Computed values

## AgCuInPd₂ (R3m), neutral silver-site vacancy, supercell of 35 atoms
DFT-PBEsol results
density of states within about 0.4 eV of the Fermi level: 0.553 states/eV per atom

## CrHfSi (Pnma)
rev-vdW-DF2 results
density of states within about 0.4 eV of the Fermi level: 0.708 states/eV per atom